[GGA-PBEsol] triclinic Ba4Sn3GeO12 (P1, #1) (remark: doubtful: the cell and its end members may not have kept one structure): ΔH_mix relative to BaGeO3 (P212121) and BaSnO3 (P212121) = 7.497 meV atom⁻¹